Computed values

Task: estimate the hybrid DFT (HSE06) result for BaAu2O4 [Pnma].
Answer: calculated minimum direct band gap 3.82 eV

Q: What does DFT (r2SCAN) give for PtGeTe [P2_13]?
A: The calculated minimum direct band gap is 0.73 eV.

Task: estimate the hybrid DFT (HSE06) result for MgCd2BeS4 [Pc].
Answer: calculated minimum direct band gap 3.36 eV, bandgap calculated with spin–orbit coupling (SOC) 3.35 eV, density 3.74 g/cm3 and signed distance to the hull of all other phases (positive above) 31 meV/atom

Q: What does hybrid DFT (HSE06) give for Sr2Ru2O7 [Cmc2_1]?
A: The calculated minimum direct band gap is 2.08 eV.

Task: estimate the hybrid DFT (HSE06) result for Sr3Al2O5F2 [I4/mmm].
Answer: calculated minimum direct band gap 5.94 eV, bandgap calculated with spin–orbit coupling (SOC) 5.04 eV, density 4.84 g/cm3 and signed distance to the hull of all other phases (positive above) 60 meV/atom

Task: estimate the hybrid DFT (HSE06) result for As2S9 [C2221].
Answer: calculated minimum direct band gap 2.82 eV

Experiment gives TiO2 (P42/mnm) a smallest direct gap of 3.2 eV (rutile).
Q: What does hybrid DFT (HSE06) give for rutile (titanium dioxide)?
A: The calculated minimum direct band gap is 3.38 eV.

Task: estimate the hybrid DFT (HSE06) result for Y3NbO7 [I2_13].
Answer: calculated minimum direct band gap 4.81 eV and bandgap calculated with spin–orbit coupling (SOC) 4.77 eV

Task: estimate the hybrid DFT (HSE06) result for Li5Ga11Sb6SiSe12 [P1].
Answer: calculated minimum direct band gap 1.82 eV

Q: What does hybrid DFT (HSE06) give for LiAc2AgO4 [P-1]?
A: The calculated minimum direct band gap is 3.58 eV and the bandgap calculated with spin–orbit coupling (SOC) is 3.36 eV.

Q: What does hybrid DFT (HSE06) give for ordered W0.5Mo0.5O3 [P2_1/c]?
A: The calculated minimum direct band gap is 2.64 eV, the density is 5.59 g/cm3 and the signed distance to the hull of all other phases (positive above) is 5 meV/atom.

Task: estimate the hybrid DFT (HSE06) result for Mo2Re3O2N8H5 [Cm].
Answer: calculated minimum direct band gap 2.03 eV